Task: estimate the TPSS result for SnCaBa2SeS3 [Pm, #6] (remark: doubtful: it includes the strain energy of another functional's geometry).
Answer: enthalpy of mixing ΔH_mix from the P2/m end members Ba2CaSnSe4 and Ba2CaSnS4 6.446 meV/atom

Task: estimate the WC result for SnCaBa2Se2S2 [P2/m, #10] (remark: doubtful: it includes the strain energy of another functional's geometry).
Answer: enthalpy of mixing ΔH_mix from the P2/m end members Ba2CaSnSe4 and Ba2CaSnS4 16.61 meV/atom